Simulation summary

PdCuIn<sub>4</sub> in I422, no. 97 | SCAN+rVV10 | volume per atom: 19.4 Å3/atom
CaPt2GaSi in I4mm | LAK | volume per atom: 18.5 Å3/atom